Calculated properties

## amorphous Si3N4 with 4.3 NH2 and 4.3 NH per nm², reaction N-H* + MoCl5 → N-MoCl4* + HCl at a full inhibitor layer of butylamine (bound by BuNH2 → C4H11N*; 1.7 per nm²), less one molecule per cell,, 1.16 nm² cell, gas at 10 Pa
transition-state theory on optB88-vdW//r2SCAN+rVV10 results
remark: not checked against measurements; its edge-sharing tetrahedra may be unusually reactive; one patch of a glass that a learned potential made; the separated products may be too high; the slab has a lower form; with estimated vibrations
−kB d ln k_des/d(1/T) of the gaseous product at 400 °C: 0.80 eV
log10[k_des(product) (s⁻¹)] at 400 °C: 10.1

## CH3OH/Ru(0001) adsorption system
RPBE//rev-vdW-DF2 results
remark: the same calculation in rev-vdW-DF2 missed its lab check
surface binding energy of the adsorbate, Eb (negative if bound): -0.12 eV
energy of formation from CH4(g), H2O(g) and H2(g): 1.17 eV

## rutile TiO2 with 1 Ti replaced by Al and 1 by V in a supercell of 8 formula units, most stable of the configurations considered, sp. gr. P1, a ≤ b (ideal rutile axes), single domain at 0 K, cell fixed at its stress-free shape and volume
LDA results
remark: the same calculation in r2SCAN+rVV10 missed its lab check; the cell is polar, so this may be a frozen ferroelectric's response; undoped rutile TiO2 comes out much too soft
smallest eigenvalue of the static dielectric tensor: 55.6
principal static dielectric constant ε2 (ε1 ≤ ε2 ≤ ε3): 62.8
largest principal static dielectric constant: 74.5

## 3-layer stack of GaSe in AbbA BccB CbbC stacking, stacking listed bottom to top, anions in uppercase
r2SCAN+rVV10 results
in-plane lattice constant held at the single-layer value: 3.751 Å

## gas-phase ion-pair dissociation e⁻ + ScCl2I → ScClI⁺ + Cl⁻ + e⁻
PBE0-D3(BJ)//ωB97X-D3(BJ) results
remark: not checked against measurements
0 K thermochemical threshold energy: 8.57 eV

## surface reaction MoO(NH2)(OH)(ads) + H(ads) → MoO(NH2)(ads) + H2O(ads) on Mo/N-terminated β-Mo2N(001)
harmonic transition-state theory on rev-vdW-DF2 results
remark: this method missed its lab check on barriers; the saddle is only one stage's, and another may be higher; a much lower path may exist; DFT didn't follow the whole path
log₁₀(k1/s⁻¹), forward step, per site with θ = 1 for each adsorbed reactant, T = 200 °C: -6.1
log₁₀(k1/s⁻¹), forward step, per site with θ = 1 for each adsorbed reactant, T = 300 °C: -2.8
log₁₀(k1/s⁻¹), forward step, per site with θ = 1 for each adsorbed reactant, T = 400 °C: -0.5
log10(k_rev/s⁻¹) at 300 °C, per site at unit coverages: 3.5

## La7 Ni3 in P6_3mc, r2SCAN lattice parameters and atomic positions
PBEsol results
ballistic-limit conductance per cross-sectional area, current crossing the (0001) plane: 0.300 ×10¹⁵ S/m²
ballistic-limit conductance per cross-sectional area, current crossing the (10-10) plane: 0.225 ×10¹⁵ S/m²
ballistic-limit conductance per cross-sectional area, current crossing the (11-20) plane: 0.230 ×10¹⁵ S/m²
ballistic-limit conductance per cross-sectional area, current crossing the (10-11) plane: 0.275 ×10¹⁵ S/m²

## bond cleavage in gaseous InOF⁻ yielding InO⁻ and a neutral F atom
ωB97M-V//ωB97X-D3(BJ) results
remark: not checked against measurements
D(0 K): 3.83 eV

## amorphous In-Ga-Zn oxide (In:Ga:Zn = 10:1:1), O atom (bonded to 4 In; 2.79 Å from the defect) at interstitial H (charge -1; as H on metal; nearest metals In at 1.9 Å, In at 2.2 Å, In at 2.6 Å, In at 3.2 Å and In at 3.3 Å)
LAK on r2SCAN geometries results
remark: such values missed their lab check; a learned potential made the glass; usually not the lowest form at this charge
¹⁷O quadrupolar coupling constant C_Q: 2.06 MHz

## defect complex of an oxygen vacancy and an added nitrogen atom near the a-Al2O3/a-In3GaZn2O8 heterointerface, 6.7 Å into the a-In3GaZn2O8 from interface 2
HISS results
remark: one site in one model; shallow levels aren't counted; includes a wider rearrangement of the stack
stable charge state at the VBM of amorphous In3GaZn2O8: 4 e
stable charge state at the CBM of amorphous In3GaZn2O8: -1 e

## N2O on amorphous HfO2 with 6.7 OH/nm², undissociated, 0.84 molecules/nm²
r2SCAN+rVV10 results
remark: one small patch, and a learned potential made the glass
sum of the net atomic Bader charges over the adsorbate: -0.02 e
E_vac(after adsorption) − E_vac(before adsorption): -0.05 eV

## Ta at the symmetric Σ9 (221)[1-10] tilt GB in Cu (fcc), occupying Cu lattice sites, 5.21 solutes per nm²
LAK + Landauer transport results
remark: the same calculation in r2SCAN missed its lab check on pure metals' clean boundaries; the solute changed the boundary's structure; may not be converged
solute-induced increase in specific grain boundary resistance: 0.452 fΩ m²
AR: 0.707 fΩ m²
mean electron reflectance: 44.6 %
Landauer conductance per unit area: 0.6312 ×10¹⁵ S/m²